Simulation summary

formula  space group  theory  result
BiCuO2  P2_1/m  r2SCAN+rVV10  rms vibrational amplitude of Bi in the a direction at 298 K 0.091 Å; square root of the b-axis mean-square displacement of Bi at 298 K 0.084 Å; rms displacement of Bi along c at 298 K 0.095 Å; rms vibrational amplitude of Cu in the a direction at 298 K 0.087 Å; square root of the b-axis mean-square displacement of Cu at 298 K 0.116 Å; rms displacement of Cu along c at 298 K 0.105 Å
Cd2ZnO3  Imm2  r2SCAN  rms vibrational amplitude of O in the a direction at 298 K 0.111 Å; square root of the b-axis mean-square displacement of O at 298 K 0.105 Å; rms displacement of O along c at 298 K 0.114 Å
CuGaTeS  I212121  r2SCAN  rms vibrational amplitude of Te in the a direction at 298 K 0.093 Å; square root of the b-axis mean-square displacement of Te at 298 K 0.096 Å; rms displacement of Te along c at 298 K 0.094 Å; rms vibrational amplitude of S in the a direction at 298 K 0.096 Å; square root of the b-axis mean-square displacement of S at 298 K 0.096 Å; rms displacement of S along c at 298 K 0.096 Å
zinc phosphorus trisulfide  C2/m  r2SCAN+rVV10  rms vibrational amplitude of S in the a direction at 298 K 0.096 Å; square root of the b-axis mean-square displacement of S at 298 K 0.096 Å; rms displacement of S along c at 298 K 0.119 Å